Computed values

- W at the (20-21)[1-210] symmetric tilt grain boundary in hcp Ru, most stable site, one solute atom per 0.72 nm²: r²SCAN shortest W-Ru distance from the solute 2.67 Å, Bader charge of the W solute 0.89 e, Voronoi volume of the W solute 14.8 Å³